DFT results

Task: estimate the DD-r2SCAN result for a S substitutional on O in rock salt magnesium oxide (N↑ − N↓ equivalent to 0 μB at q = +2 and 1 μB at q = +1) (remark: a lower electronic state was found; such values missed their lab check).
Answer: Franck–Condon relaxation energy in charge state +2 after a vertical transition from charge state +1 2.15 eV and Franck–Condon relaxation energy in charge state +1 after a vertical transition from charge state +2 3.74 eV

Task: estimate the transition-state theory on optB88-vdW//r2SCAN+rVV10 result for methoxo(methyl)bis(methylcyclopentadienyl)hafnium adsorbed on a full inhibitor layer of acetic acid (bound by AcOH + OH* → C2H3O2* + H2O; 6.7 per nm²), less one molecule per cell, on amorphous HfO2 film surface with an areal OH density of 6.7/nm² (slab cell with a surface area of 1.19 nm²) (remark: not checked against measurements; one patch of a glass that a learned potential made; with estimated vibrations).
Answer: Arrhenius activation energy of molecular desorption at 250 °C 0.93 eV, log10 of the rate coefficient for molecular desorption in s⁻¹ at 150 °C 7.7, log10 of the rate coefficient for molecular desorption in s⁻¹ at 250 °C 9.8 and log10 of the rate coefficient for molecular desorption in s⁻¹ at 350 °C 11.2

Q: What does r²SCAN give for the Al vacancy in CuAl intermetallic (C2/m) (β = 125°) (remark: this method missed its lab check on diffusion in compounds; its lowest form is Cu vacancy plus Cu on Al's site)?
A: The E_f,eff (300 °C, stoichiometric composition) is 0.85 eV.

Q: What does B3LYP-D4/C-PCM give for the first transition state in the aqueous cleavage of the Si-O bond of Si(OH)2-O in the ring Si(OH)2O(SiH2O)3 (a cluster model of SiO2) by HF (3 further explicit waters, etchant at 1 mol/L, associative path; at this point: Si-F forms and 2 H transfers)?
A: The Si-O bond distance (bond to the leaving group) is 1.678 angstrom, the abs(ν_imag) is 165 cm^-1, the r(Si–F, forming) is 2.105 angstrom and the angle between the forming bond and the leaving-group bond is 177 deg.